Relaxed structures from a DFT study of Ti2AlC (P63/mmc); MAX-phase structure, in tension along [10-10]

They can include metastable forms, forms that only their symmetry keeps from distorting, and reference structures, such as a clean host or a free molecule. Many lattices were held, and may come from another functional.

The crystal (Ti2AlC), relaxed in r2SCAN with its tensile strain held at 1% and its other strains free:
{"group": "Cmcm", "cell": {"a": 3.05, "b": 5.344, "c": 13.688}, "sites": [["Al", "4c", 0, 0.1646, 0.75], ["C", "4b", 0, 0.5, 0], ["Ti", "8f", 0, 0.1669, 0.0834]]}

The crystal (Ti2AlC), relaxed in r2SCAN with its tensile strain held at 2.5% and its other strains free:
{"group": "Cmcm", "cell": {"a": 3.043, "b": 5.423, "c": 13.652}, "sites": [["Al", "4c", 0, 0.1621, 0.25], ["C", "4b", 0, 0.5, 0], ["Ti", "8f", 0, 0.167, 0.5833]]}

The crystal (Ti2AlC), relaxed in r2SCAN with its tensile strain held at 5% and its other strains free:
{"group": "Cmcm", "cell": {"a": 3.033, "b": 5.555, "c": 13.593}, "sites": [["Al", "4c", 0, 0.1588, 0.75], ["C", "4b", 0, 0.5, 0], ["Ti", "8f", 0, 0.1668, 0.0832]]}

The crystal (Ti2AlC), relaxed in r2SCAN with its tensile strain held at 7.5% and its other strains free:
{"group": "Cmcm", "cell": {"a": 3.023, "b": 5.688, "c": 13.532}, "sites": [["Al", "4c", 0, 0.3435, 0.75], ["C", "4a", 0, 0, 0], ["Ti", "8f", 0, 0.3341, 0.083]]}

The crystal (Ti2AlC), relaxed in r2SCAN with its tensile strain held at 10% and its other strains free:
{"group": "Cmcm", "cell": {"a": 3.013, "b": 5.82, "c": 13.474}, "sites": [["Al", "4c", 0, 0.1544, 0.25], ["C", "4b", 0, 0.5, 0], ["Ti", "8f", 0, 0.1651, 0.5829]]}

The crystal (Ti2AlC), relaxed in r2SCAN with its tensile strain held at 12.5% and its other strains free:
{"group": "Cmcm", "cell": {"a": 3.005, "b": 5.952, "c": 13.41}, "sites": [["Al", "4c", 0, 0.3451, 0.75], ["C", "4a", 0, 0, 0], ["Ti", "8f", 0, 0.3374, 0.0829]]}

The crystal (Ti2AlC), relaxed in r2SCAN with its tensile strain held at 15% and its other strains free:
{"group": "Cmcm", "cell": {"a": 2.995, "b": 6.084, "c": 13.347}, "sites": [["Al", "4c", 0, 0.3448, 0.75], ["C", "4a", 0, 0, 0], ["Ti", "8f", 0, 0.3408, 0.083]]}

The crystal (Ti2AlC), relaxed in r2SCAN with its tensile strain held at 17.5% and its other strains free:
{"group": "Cmcm", "cell": {"a": 2.987, "b": 6.217, "c": 13.273}, "sites": [["Al", "4c", 0, 0.3438, 0.75], ["C", "4a", 0, 0, 0], ["Ti", "8f", 0, 0.3434, 0.083]]}

The crystal (Ti2AlC), relaxed in r2SCAN with its tensile strain held at 22.5% and its other strains free:
{"group": "Cmcm", "cell": {"a": 2.97, "b": 6.481, "c": 13.094}, "sites": [["Al", "4c", 0, 0.3432, 0.75], ["C", "4a", 0, 0, 0], ["Ti", "8f", 0, 0.3508, 0.0835]]}

The crystal (Ti2AlC), relaxed in r2SCAN with its tensile strain held at 25% and its other strains free:
{"group": "Cmcm", "cell": {"a": 2.968, "b": 6.613, "c": 12.935}, "sites": [["Al", "4c", 0, 0.3442, 0.75], ["C", "4a", 0, 0, 0], ["Ti", "8f", 0, 0.3548, 0.0841]]}

The crystal (Ti2AlC), relaxed in r2SCAN with its tensile strain held at 20% and its other strains free:
{"group": "Cmcm", "cell": {"a": 2.978, "b": 6.349, "c": 13.185}, "sites": [["Al", "4c", 0, 0.3442, 0.25], ["C", "4a", 0, 0, 0], ["Ti", "8f", 0, 0.3471, 0.5833]]}

The crystal (Ti2AlC), relaxed in PBEsol with its tensile strain held at 1% and its other strains free:
{"group": "Cmcm", "cell": {"a": 3.033, "b": 5.315, "c": 13.614}, "sites": [["Al", "4c", 0, 0.1645, 0.75], ["C", "4b", 0, 0.5, 0], ["Ti", "8f", 0, 0.167, 0.0832]]}

The crystal (Ti2AlC), relaxed in PBEsol with its tensile strain held at 2.5% and its other strains free:
{"group": "Cmcm", "cell": {"a": 3.026, "b": 5.394, "c": 13.577}, "sites": [["Al", "4c", 0, 0.3383, 0.25], ["C", "4a", 0, 0, 0], ["Ti", "8f", 0, 0.3326, 0.5831]]}

The crystal (Ti2AlC), relaxed in PBEsol with its tensile strain held at 5% and its other strains free:
{"group": "Cmcm", "cell": {"a": 3.016, "b": 5.526, "c": 13.516}, "sites": [["Al", "4c", 0, 0.1581, 0.75], ["C", "4b", 0, 0.5, 0], ["Ti", "8f", 0, 0.1676, 0.0829]]}

The crystal (Ti2AlC), relaxed in PBEsol with its tensile strain held at 7.5% and its other strains free:
{"group": "Cmcm", "cell": {"a": 3.006, "b": 5.657, "c": 13.448}, "sites": [["Al", "4c", 0, 0.1553, 0.25], ["C", "4b", 0, 0.5, 0], ["Ti", "8f", 0, 0.1672, 0.5828]]}

The crystal (Ti2AlC), relaxed in PBEsol with its tensile strain held at 10% and its other strains free:
{"group": "Cmcm", "cell": {"a": 2.997, "b": 5.789, "c": 13.389}, "sites": [["Al", "4c", 0, 0.1534, 0.25], ["C", "4b", 0, 0.5, 0], ["Ti", "8f", 0, 0.1663, 0.5826]]}

The crystal (Ti2AlC), relaxed in PBEsol with its tensile strain held at 12.5% and its other strains free:
{"group": "Cmcm", "cell": {"a": 2.987, "b": 5.92, "c": 13.32}, "sites": [["Al", "4c", 0, 0.3482, 0.25], ["C", "4a", 0, 0, 0], ["Ti", "8f", 0, 0.3346, 0.5825]]}

The crystal (Ti2AlC), relaxed in PBEsol with its tensile strain held at 15% and its other strains free:
{"group": "Cmcm", "cell": {"a": 2.979, "b": 6.052, "c": 13.254}, "sites": [["Al", "4c", 0, 0.1518, 0.25], ["C", "4b", 0, 0.5, 0], ["Ti", "8f", 0, 0.1631, 0.5824]]}

The crystal (Ti2AlC), relaxed in PBEsol with its tensile strain held at 17.5% and its other strains free:
{"group": "Cmcm", "cell": {"a": 2.968, "b": 6.183, "c": 13.185}, "sites": [["Al", "4c", 0, 0.1523, 0.75], ["C", "4b", 0, 0.5, 0], ["Ti", "8f", 0, 0.16, 0.0824]]}

The crystal (Ti2AlC), relaxed in PBEsol with its tensile strain held at 22.5% and its other strains free:
{"group": "Cmcm", "cell": {"a": 2.949, "b": 6.447, "c": 13.007}, "sites": [["Al", "4c", 0, 0.1518, 0.75], ["C", "4b", 0, 0.5, 0], ["Ti", "8f", 0, 0.1538, 0.0826]]}

The crystal (Ti2AlC), relaxed in PBEsol with its tensile strain held at 25% and its other strains free:
{"group": "Cmcm", "cell": {"a": 2.946, "b": 6.578, "c": 12.839}, "sites": [["Al", "4c", 0, 0.1508, 0.75], ["C", "4b", 0, 0.5, 0], ["Ti", "8f", 0, 0.1504, 0.083]]}

The crystal (Ti2AlC), relaxed in PBEsol with its tensile strain held at 20% and its other strains free:
{"group": "Cmcm", "cell": {"a": 2.958, "b": 6.315, "c": 13.101}, "sites": [["Al", "4c", 0, 0.1512, 0.75], ["C", "4b", 0, 0.5, 0], ["Ti", "8f", 0, 0.157, 0.0825]]}

The crystal (Ti2AlC), relaxed in RPBE with its tensile strain held at 1% and its other strains free:
{"group": "Cmcm", "cell": {"a": 3.08, "b": 5.397, "c": 13.814}, "sites": [["Al", "4c", 0, 0.3352, 0.25], ["C", "4a", 0, 0, 0], ["Ti", "8f", 0, 0.3331, 0.5831]]}

The crystal (Ti2AlC), relaxed in RPBE with its tensile strain held at 2.5% and its other strains free:
{"group": "Cmcm", "cell": {"a": 3.073, "b": 5.478, "c": 13.777}, "sites": [["Al", "4c", 0, 0.3377, 0.75], ["C", "4a", 0, 0, 0], ["Ti", "8f", 0, 0.3329, 0.0829]]}

The crystal (Ti2AlC), relaxed in RPBE with its tensile strain held at 5% and its other strains free:
{"group": "Cmcm", "cell": {"a": 3.062, "b": 5.611, "c": 13.72}, "sites": [["Al", "4c", 0, 0.3409, 0.75], ["C", "4a", 0, 0, 0], ["Ti", "8f", 0, 0.333, 0.0827]]}

The crystal (Ti2AlC), relaxed in RPBE with its tensile strain held at 7.5% and its other strains free:
{"group": "Cmcm", "cell": {"a": 3.053, "b": 5.745, "c": 13.658}, "sites": [["Al", "4c", 0, 0.3428, 0.25], ["C", "4a", 0, 0, 0], ["Ti", "8f", 0, 0.3339, 0.5826]]}

The crystal (Ti2AlC), relaxed in RPBE with its tensile strain held at 10% and its other strains free:
{"group": "Cmcm", "cell": {"a": 3.042, "b": 5.878, "c": 13.601}, "sites": [["Al", "4c", 0, 0.3451, 0.75], ["C", "4a", 0, 0, 0], ["Ti", "8f", 0, 0.3346, 0.0825]]}

The crystal (Ti2AlC), relaxed in RPBE with its tensile strain held at 12.5% and its other strains free:
{"group": "Cmcm", "cell": {"a": 3.034, "b": 6.012, "c": 13.537}, "sites": [["Al", "4c", 0, 0.1556, 0.75], ["C", "4b", 0, 0.5, 0], ["Ti", "8f", 0, 0.1633, 0.0824]]}

The crystal (Ti2AlC), relaxed in RPBE with its tensile strain held at 15% and its other strains free:
{"group": "Cmcm", "cell": {"a": 3.025, "b": 6.146, "c": 13.483}, "sites": [["Al", "4c", 0, 0.3445, 0.25], ["C", "4a", 0, 0, 0], ["Ti", "8f", 0, 0.3399, 0.5824]]}

The crystal (Ti2AlC), relaxed in RPBE with its tensile strain held at 17.5% and its other strains free:
{"group": "Cmcm", "cell": {"a": 3.013, "b": 6.279, "c": 13.401}, "sites": [["Al", "4c", 0, 0.3426, 0.75], ["C", "4a", 0, 0, 0], ["Ti", "8f", 0, 0.3434, 0.0826]]}

The crystal (Ti2AlC), relaxed in RPBE with its tensile strain held at 22.5% and its other strains free:
{"group": "Cmcm", "cell": {"a": 2.996, "b": 6.546, "c": 13.226}, "sites": [["Al", "4c", 0, 0.3424, 0.75], ["C", "4a", 0, 0, 0], ["Ti", "8f", 0, 0.3498, 0.0828]]}

The crystal (Ti2AlC), relaxed in RPBE with its tensile strain held at 25% and its other strains free:
{"group": "Cmcm", "cell": {"a": 2.993, "b": 6.68, "c": 13.084}, "sites": [["Al", "4c", 0, 0.3448, 0.75], ["C", "4a", 0, 0, 0], ["Ti", "8f", 0, 0.3536, 0.0832]]}

The crystal (Ti2AlC), relaxed in RPBE with its tensile strain held at 20% and its other strains free:
{"group": "Cmcm", "cell": {"a": 3.005, "b": 6.413, "c": 13.327}, "sites": [["Al", "4c", 0, 0.1563, 0.25], ["C", "4b", 0, 0.5, 0], ["Ti", "8f", 0, 0.1536, 0.5826]]}
